Compound & Symmetry & System & Theory & Remark & Result \\
\hline
Mg6YAg4 & P-6m2 & neutral silver vacancy (9-fold site), 33-atom cell, chemical potentials of the pure elements & DFT-PBEsol & - & formation energy 0.55 eV \\
K3BP2 & C2/c & (110)-oriented surface, 18.5 Å slab & r2SCAN+D3(BJ) & - & electron affinity 1.10 eV \\
VRh2Pt & Ama2 & (100) surface, 4.3 Å film & HISS & - & computed band gap 0.00 eV \\
LaZnSi & P6_3/mmc & indium-for-zinc substitution, 1 of 12 replaced & AM05 & - & density of states within about 0.4 eV of the Fermi level 0.588 states/eV per atom \\
epsilon-Fe5Al8 & - & tin-for-aluminum substitution (11-fold site), 1 of 16 replaced & DFT-HSE06 & - & density of states within about 0.4 eV of the Fermi level 0.299 states/eV per atom; spin polarisation near the Fermi level -12.53 %; net spin moment of the cell 21.43 μB; largest spin moment on one atom 2.827 μB \\
Ge7Si & Pm & neutral Ge vacancy (site 4 of 14), 32-atom cell & DFT-HSE06 & - & computed gap between filled and empty levels 0.000 eV \\
Heusler Zr2TiAl & - & (110)-oriented surface, 4.8 Å slab & TM & - & density of states within about 0.2 eV of the Fermi level 1.515 states/eV per atom; spin polarisation near the Fermi level 17.98 %; largest spin moment on one atom 0.959 μB \\
BiAlTe3 & P21/m & - & DFT-PBEsol & without LO-TO splitting & highest zone-center phonon frequency 381 cm-1 \\
Hf2Ru6C & Fm-3m & (111) surface, 18.3 Å film & DFT-PBEsol & - & density of states within about 0.2 eV of the Fermi level 1.097 states/eV per atom \\
Hf3RuZn2 & P4/mmm & - & DFT-r2SCAN & - & lattice constant a 3.251 Å; lattice constant c 9.864 Å; density 12.22 g/cm³; mean distance to the nearest neighbour 2.815 Å; shortest distance between two atoms 2.802 Å \\
Rh2Pt3 & I4/mmm & (101)-oriented surface, 8.1 Å slab & HSE03 & - & density of states within about 0.2 eV of the Fermi level 1.240 states/eV per atom \\
MgTlO6I & P312 & (11-20) surface, 7.8 Å film & optPBE-vdW & doubtful: it includes the strain energy of another functional's geometry & surface energy 1.23 J/m2 \\
CdSiP2 & I-42d & Br substituting for P, 1 in 16 & SCAN+rVV10 & doubtful: it includes the strain energy of another functional's geometry & substitution energy 1.62 eV \\
Nb2Rh3Zn & P4/mmm & (110)-oriented surface, 8.1 Å slab & DFT (LDA) & doubtful: it includes the strain energy of another functional's geometry & surface energy 2.72 J/m2 \\
LaNiSiN & P4/nmm & neutral nickel vacancy, 32-atom simulation cell & DFT-r2SCAN & - & mean outward shift of the defect site's first shell of neighbours -0.019 Å; largest shift of a host atom 0.067 Å \\
Ca4MoW2SeO16 & P2 & - & HLE17 & - & computed band gap 3.62 eV \\